DFT results

r2SCAN meta-GGA gives rhombohedral TiTaCo₃Cu (R3m) a density of states within about 0.4 eV of the Fermi level of 1.236 states/eV per atom.
HISS predicts that the (001) surface of WNiSi (Pnma) (13.9 Å film) has a calculated band gap of 0.00 eV.